## Cs₃IrF₆ (space group C2/m)
r2SCAN+D3(BJ)-ATM results
calculated widest DOS gap near the Fermi level EF: 3.078 eV
calculated HOMO-LUMO energy gap ΔEHL: 3.078 eV

## BaRa3F8 (space group Pm-3m)
DFT-HSE06 results
bulk modulus B: 54 GPa

## Zr₂TiO₆ (space group P4₂/mnm), (100) facet, 4.8 Å film
DFT-r2SCAN results
CBM depth below vacuum: 3.80 eV

## Pd₁₈Tl₂In₂₅ (space group R3m), far pair
r2SCAN+SOC results
mean density of states in a window of roughly ±0.4 eV centred on EF: 0.260 states/eV per atom

## Pd₂Ge₂SeS (space group P2₁)
DFT-HSE06 results
remark: doubtful: it includes the strain energy of another functional's geometry
mixing enthalpy with respect to Pca21 PdGeS and Pca21 PdGeSe: 9.285 meV/atom

## YbAu₂ (space group I4/mmm), (110) facet, 7.8 Å film
DFT-r2SCAN results
remark: doubtful
⟨dNN⟩: 2.964 Å
separation of the closest pair of atoms: 2.899 Å

## Hf₅Ga₂N₃ (space group R-3m)
BEEF-vdW results
mean density of states in a window of roughly ±0.4 eV centred on EF: 0.333 states/eV per atom

## Sc₂Pd₂Sn (space group R-3m), (0001) facet, 14.7 Å film
DFT-HSE06 results
remark: doubtful: it includes the strain energy of another functional's geometry
surface formation energy: 1.42 J/m²

## LaTa₂Fe₃ (space group P4/mmm)
DFT-r2SCAN results
a: 3.056 Å
cell parameter along the c axis: 10.31 Å
density: 11.53 g/cc

## Sc₂HfGa, (110)-cut slab, about 9 Å thick (on the ordered crystal's own axes)
DFT-HSE06 results
E_vac − EF: 3.65 eV

## BeZn3S4 (space group I-42m), (100) surface, 10.5 Å film
DFT-PBEsol results
surface formation energy: 1.43 J/m²

## In₃Al₂P₅ (space group Cm), neutral missing In atom (site 2 of 3), 30-atom cell, from the pure elements
DFT-r2SCAN results
formation energy: 4.72 eV

## NaYCoWO₆ (space group P2₁)
r2SCAN+rVV10 results
largest atomic spin magnetic moment: 2.628 μB

## MnPt₂Zn₈ (space group Immm), (001) facet, 10.5 Å film
DFT-HSE06 results
remark: not the ground state
calculated energy gap: 0.00 eV

## Sr2Pt2Al3 (space group C2/m)
DFT-PBEsol results
bulk modulus B: 74 GPa

## BaZrGeO5 (space group C2/c), Al substituting for Ge, 1 in 4
SCAN+rVV10 results
remark: doubtful: it includes the strain energy of another functional's geometry
substitution energy E_sub: -1.34 eV

## LiMgAs (space group F-43m)
GW (G0W0@r2SCAN) results
calculated energy gap: 2.17 eV

## Cu2Sb-type MnAlGe (space group P4/nmm), (100) surface, 5.8 Å film
DFT-PBEsol results
mean density of states in a window of roughly ±0.2 eV centred on EF: 0.797 states/eV per atom
spin polarisation near the Fermi level: -22.41 %
largest atomic spin magnetic moment: 2.416 μB

## CsHf₂Br₉ (space group P2/c), S-on-Br substitution (site 2 of 5), 1 in 36
vdW-DF-cx results
remark: doubtful: it includes the strain energy of another functional's geometry
substitution energy E_sub: 2.67 eV

## Hf₂RuZn (space group P4/mmm), (110) facet, 6.8 Å film
r2SCAN+SOC results
E_vac − EF: 4.31 eV

## La₂Cu₄Ga₃Sn (space group C222), Si-on-Ga substitution (5-fold site), 1 in 9
DFT-PBEsol results
mean density of states in a window of roughly ±0.4 eV centred on EF: 0.514 states/eV per atom

## Hf₂Mo₄CN₅ (space group C2)
DFT-r2SCAN results
a: 8.799 Å
length of lattice vector b: 5.088 Å
cell parameter along the c axis: 6.440 Å

## ScCrS₃ (space group R-3), Ca-on-Sc substitution, 1 in 6
DFT-r2SCAN results
a: 6.283 Å
cell parameter along the c axis: 16.95 Å
mean dopant-site bond length (CN = 6): 2.751 Å
volume change per atom: 1.304 %

## BaCa₃Pd (space group P6₃/mmc)
PET-MAD-S 1.6 (machine-learned potential) results
remark: without LO-TO splitting
ω_max(Γ): 196 1/cm

## brannerite (UTi₂O₆)
DFT-HSE06 results
largest atomic spin magnetic moment: 1.634 μB

## LaCu₂Zn₁₀ (space group P-1), neutral O in an interstitial position, 26-atom cell, from the pure elements
r2SCAN+D3(BJ)-ATM results
formation energy: -2.51 eV

## TiRh₅Ga₄ (space group P4/mmm), (110) facet, 4.2 Å film
HSE12s results
E_vac − EF: 4.54 eV

## Ti₂ZnN (space group Cmcm), (001) facet, 4.1 Å film
DFT-r2SCAN results
surface formation energy: 1.76 J/m²

## Fr₅AuBr₄ (space group I4/mmm), (100) facet, 7.8 Å film
DFT-r2SCAN results
ionization potential: 4.33 eV

## YHfCu₄ (space group P4/mmm), Ag-on-Cu substitution (10-fold site), 12.5% Ag
DFT-r2SCAN results
mean density of states in a window of roughly ±0.4 eV centred on EF: 0.364 states/eV per atom

## NbRuP (space group Pnma)
DFT-r2SCAN results
ΔHf: -0.93 eV atom⁻¹

## SrZrPI (space group R3m), (11-20) facet, 8.1 Å film
HSE12s results
remark: doubtful: this k-mesh is coarse for a metal
ionization potential: 2.33 eV